First-principles data

Ca2BrF3 (space group Pn-3m) by r2SCAN => calculated VBM–CBM gap 5.9 eV